Simulation summary

Q: What does rev-vdW-DF2//r²SCAN+rVV10 give for the reaction O-VO(OiPr)2* + H → O-VO(OiPr)(OCMe2)* + H2 (hydrogen abstraction by a radical; following O-H* + VO(OiPr)3 → O-VO(OiPr)2* + iPrOH; the grafted V is bonded to one O of the surface) on α-cristobalite SiO₂(101) with 4.9 Q3 silanols (single Si-OH) per nm² (A = 1.63 nm² per surface cell) (remark: not checked against measurements)?
A: The adsorption energy before reaction (negative if bound) is -0.06 eV, the E_rxn (separated products vs. separated reactants) is -1.19 eV, the reaction energy ΔE, separated reactants → separated products, at the most favorable site found is -1.16 eV, the reaction energy ΔE, separated reactants → adsorbed products (before desorption) is -1.24 eV and the desorption energy of the volatile product is 0.05 eV.